Calculated properties

Within DFT (PBEsol), ordered Mg$_{0.5}$Zn$_{0.5}$S$_{0.5}$Se$_{0.5}$ (P3m1) is found to have a ρ of 3.708 g cm⁻³, a mean nearest-neighbour distance of 2.419 Å, a unit-cell parameter a of 3.973 Å, a c lattice constant of 6.576 Å and a mean bond length between the Mg site and its 4 nearest neighbours of 2.489 Å.
magnesium nickel scandium oxide (MgNiSc$_4$O$_8$) (F$\bar{4}$3m) was studied in DFT (PBEsol) (remark: doubtful), where its electronic density of states near the Fermi level (within about 0.4 eV) equals 0.249 states/eV per atom and its spin polarisation near the Fermi level equals -99.97 %.
Within r2SCAN+D3(BJ), ordered WS$_{1.2}$Se$_{0.8}$ (Cm) is found to have a minimum distance from W to its nearest neighbors of 2.393 Å and a maximum first-shell bond length around tungsten of 2.535 Å.
Within DFT (PBE), hexagonal close-packed nickel is found to have a compression modulus of 196 GPa. In the lab, Ni (fcc, Fm-3m) shows a bulk modulus of 176 GPa (polycrystal).
ordered Na$_{0.5}$Li$_{0.5}$CuSe (P4mm) (-3% uniaxial strain parallel to [001]) was studied in PW91, where its mean atomic volume equals 18 Å³ per atom.
Within SCAN, B2 HfCo (Pm$\bar{3}$m) (remark: not the ground state) is found to have a ⟨v$_F$⟩ of 6.024 10⁵ m/s.
Within DFT (PBE), Cs2Pb2Br3I3 (Pmmm) (at 2 GPa) is found to have a directionally averaged hole effective mass (harmonic mean) of 0.079 m_0.
GaVCGe (P3m1) was studied in PET-OMat-S (machine-learned potential), where its mean atomic volume equals 16 Å³ per atom.
4H-Ge (P63/mmc) (-1.5% biaxial strain in the (0001) plane) was studied in rSCAN, where its strain energy per atom equals 6.254 meV atom⁻¹ and its average in-plane stress (σ$_{xx}$ + σ$_{yy}$)/2 (tensile > 0) equals -2.967 GPa.
diamond cubic silicon was studied in PBE0@PBE, where its theoretical E$_{gap}$ equals 1.7 eV. Measurements on it find a band gap of 1.12 eV (cubic, 298 K).
Within DFT (PBEsol), Fe2InO4 (R-3m) (-3% biaxial strain in the (0001) plane) is found to have a mean atomic volume of 11 Å³ per atom.
ordered Si$_{0.875}$Ge$_{0.125}$ (P$\bar{4}$3m) was studied in PET-MAD-S 1.6 (machine-learned potential), where its empirically estimated Vickers hardness equals 8.173 GPa, its v$_L$ (polycrystal) equals 7.581 km s⁻¹, its shear sound speed (polycrystalline) equals 4.452 km s⁻¹ and its Debye temperature (elastic) equals 537.1 K.
Within rSCAN, hexagonal close-packed platinum (remark: doubtful) is found to have an electronic density of states near the Fermi level (within about 0.2 eV) of 1.726 states/eV per atom.
Within r2SCAN+rVV10, SnSi11 (C2) is found to have a heat of formation of 0.0 eV per atom.
Within r2SCAN+rVV10, MoVN2 (P4/mmm) (remark: doubtful) is found to have an electronic density of states near the Fermi level (within about 0.2 eV) of 0.734 states/eV per atom.
Within PET-OMAD-S (machine-learned potential), Cd$_2$AsCl (R3m) (under biaxial strain of +1.6% in the (0001) plane) (remark: without LO-TO splitting) is found to have a highest-frequency Γ mode without LO–TO splitting of 211 cm^-1.